Within r2SCAN ΔSCF on r2SCAN+rVV10 geometries, a surface O atom (bonded to H and Si, and to Hf of the adsorbate; donating an H bond to O; level with the adsorbate-free surface's top heavy atom) beside the adsorbed product of the step Hf-O-H* + TiCl4 → Hf-O-TiCl3* + HCl (earlier: HfCl4 binds at O-H and loses Cl as HCl, then H2O replaces the grafted group's Cl with OH, releasing HCl (three times)) on α-cristobalite SiO2(101) with 4.9 single silanols per nm² (coverage 0.61 per nm²) (remark: its lab check passed, but had no case like this; the product may have lower forms) is found to have an O 1s core ionization energy (relative to the vacuum level of the surface with no adsorbate, calibrated using one experimental peak) of 539.84 eV, an O 1s CLS relative to the substrate component of 1.87 eV, an initial-state contribution to the O 1s core-level shift relative to the substrate peak of 1.76 eV and a relaxation contribution to the O 1s chemical shift with respect to the substrate peak of 0.11 eV.